## GeSe2 (amorphous), reaction Se-Se + H2 → Se-H + H-Se of one molecule with one Se-Se bond, at one 2.34 Å bond picked as typical, with the attacked Se bonded to 1 Se and 1 Ge, and the leaving Se to 1 Se and 1 Ge at an angle of 102° to the bond, at the transition state
r2SCAN+rVV10 results
remark: a learned potential made the glass; other bonds change too
imaginary-mode wavenumber with the rest of the host held rigid: 302 cm^-1
distance between the attacked and leaving Se atoms: 3.80 Å
distance between the attacked Se and the attacking H of the molecule: 2.10 Å
distance between the molecule's attacking and transferred hydrogen atoms: 0.81 Å
distance of the transferred hydrogen atom from the leaving selenium atom: 2.13 Å

## BPSG oxide with atomic ratios B/Si = 3/14 and P/Si = 2/14 (simulation cell Si28B6P4O75), reaction Si-O + HCl → Si-Cl + H-O of one molecule with one Si-O bond, transition state of the reaction at one 1.61 Å bond chosen for a low-energy saddle point, where the Si under attack has 4 O neighbours and the leaving O has 2 Si, its other bond lying at 140° to this one
r2SCAN+rVV10 results
remark: the glass is a bond-switching model; the highest of 2 saddles; the attacked bond doesn't fully break
imaginary-mode wavenumber with the rest of the host held rigid: 432 cm^-1
Si–O distance for the scissile bond (attacked to departing atom): 1.75 Å
interatomic distance from the attacked Si center to the Cl of the reacting molecule: 3.17 Å
separation between the incoming molecule's Cl and the transferred H: 2.38 Å
distance of the transferred hydrogen atom from the leaving oxygen atom: 1.00 Å

## GeSe (amorphous), reaction Ge-Ge + HF → Ge-F + H-Ge of one molecule with one Ge-Ge bond, at one 2.5 Å bond picked for a low product, with the attacked Ge bonded to 3 Se and 1 Ge, and the leaving Ge to 4 Ge at angles of 82°, 107° and 112° to the bond, at the transition state
r2SCAN+rVV10 results
remark: a learned potential made the glass
imaginary-mode wavenumber with the rest of the host held rigid: 433 cm^-1
distance between the attacked and leaving Ge atoms: 2.98 Å
interatomic distance from the attacked Ge center to the F of the reacting molecule: 2.05 Å
separation between the incoming molecule's F and the transferred H: 1.08 Å
distance of the transferred hydrogen atom from the leaving germanium atom: 1.90 Å

## GeS2 (amorphous), reaction S-S + HBr → S-Br + H-S of one molecule with one S-S bond, at one 2.05 Å bond picked for a low transition state, with the attacked S bonded to 1 S and 1 Ge, and the leaving S to 1 S and 1 Ge at an angle of 101° to the bond, at the transition state
r2SCAN+rVV10 results
remark: a learned potential made the glass; other bonds change too; the highest of 2 saddles
imaginary-mode wavenumber with the rest of the host held rigid: 799 cm^-1
distance between the attacked and leaving S atoms: 2.80 Å
interatomic distance from the attacked S center to the Br of the reacting molecule: 2.29 Å
separation between the incoming molecule's Br and the transferred H: 3.25 Å
distance of the transferred hydrogen atom from the leaving sulfur atom: 1.91 Å

## hydrogenated amorphous silicon carbide (SiC:H) with 42% H (modelled as Si40C44H60), reaction Si-H + CH3OH → Si-OCH3 + H2 of one molecule with one Si-H bond, at one 1.48 Å bond picked as typical, with the attacked Si bonded to 1 H and 3 C, and the leaving H to 1 Si, at the transition state
r2SCAN+rVV10 results
remark: the glass is a bond-switching model
imaginary-mode wavenumber with the rest of the host held rigid: 886 cm^-1
Si–H distance for the scissile bond (attacked to departing atom): 1.69 Å
interatomic distance from the attacked Si center to the O of the reacting molecule: 1.95 Å
separation between the incoming molecule's O and the transferred H: 1.33 Å
H–H distance between the leaving and transferred atoms: 0.91 Å

## ZnSnO3 (amorphous), reaction Zn-O + H2 → Zn-H + H-O of one molecule with one Zn-O bond, at one 2.07 Å bond picked for a low transition state, with the attacked Zn bonded to 4 O, and the leaving O to 3 Zn and 1 Sn at angles of 97°, 111° and 125° to the bond, at the transition state
r2SCAN+rVV10 results
remark: a learned potential made the glass; reducing the cations instead may be far more favourable
imaginary-mode wavenumber with the rest of the host held rigid: 221 cm^-1
Zn–O distance for the scissile bond (attacked to departing atom): 3.26 Å
distance between the attacked Zn and the attacking H of the molecule: 1.84 Å
distance between the molecule's attacking and transferred hydrogen atoms: 0.90 Å
distance of the transferred hydrogen atom from the leaving oxygen atom: 1.35 Å

## amorphous SiO2 with one OH group to six Si (modelled as Si36O75H6), reaction Si-OH + H2S → Si-SH + H2O of one molecule with one Si-OH bond, at one 1.62 Å bond picked for a low product, with the attacked Si bonded to 4 O, and the leaving O to 1 H and 1 Si at an angle of 118° to the bond, at the transition state
r2SCAN+rVV10 results
remark: the glass is a bond-switching model
imaginary-mode wavenumber with the rest of the host held rigid: 424 cm^-1
Si–O distance for the scissile bond (attacked to departing atom): 1.77 Å
interatomic distance from the attacked Si center to the S of the reacting molecule: 2.58 Å
separation between the incoming molecule's S and the transferred H: 1.77 Å
distance of the transferred hydrogen atom from the leaving oxygen atom: 1.10 Å

## normal-density amorphous SiO2 generated by bond switching, reaction Si-O + H2 → Si-H + H-O of one molecule with one Si-O bond, transition state of the reaction at one 1.62 Å bond chosen for a low-energy saddle point, where the Si under attack has 4 O neighbours and the leaving O has 2 Si, its other bond lying at 122° to this one
r2SCAN+rVV10 results
remark: the glass is a bond-switching model; the attacked bond doesn't fully break
imaginary-mode wavenumber with the rest of the host held rigid: 1298 cm^-1
Si–O distance for the scissile bond (attacked to departing atom): 1.78 Å
distance between the attacked Si and the attacking H of the molecule: 1.68 Å
distance between the molecule's attacking and transferred hydrogen atoms: 1.14 Å
distance of the transferred hydrogen atom from the leaving oxygen atom: 1.15 Å

## borosilicate glass (Si30B8O72 model, Si:B = 15:4), reaction Si-O + H2 → Si-H + H-O of one molecule with one Si-O bond, at one 1.63 Å bond picked for a low transition state and for a low product, with the attacked Si bonded to 4 O, and the leaving O to 1 B and 1 Si at an angle of 137° to the bond, at the transition state
r2SCAN+rVV10 results
remark: the glass is a bond-switching model
imaginary-mode wavenumber with the rest of the host held rigid: 1101 cm^-1
Si–O distance for the scissile bond (attacked to departing atom): 1.90 Å
distance between the attacked Si and the attacking H of the molecule: 1.70 Å
distance between the molecule's attacking and transferred hydrogen atoms: 0.99 Å
distance of the transferred hydrogen atom from the leaving oxygen atom: 1.25 Å

## phosphosilicate glass (PSG) with P:Si = 1:8 (Si32P4O74 model), reaction P=O + H2 → P(H)-OH of one molecule with one P=O bond, at one 1.45 Å bond picked as typical, with the attacked P bonded to O at 1.45, O at 1.57, O at 1.57 and O at 1.58 Å, and the double bond's O to 1 P, at the transition state
r2SCAN+rVV10 results
remark: the glass is a bond-switching model
imaginary-mode wavenumber with the rest of the host held rigid: 1526 cm^-1
distance from the attacked P to the double bond's O: 1.54 Å
distance between the attacked P and the attacking H of the molecule: 1.77 Å
distance between the molecule's attacking and transferred hydrogen atoms: 1.05 Å
d(O_double bond–H_transferred): 1.23 Å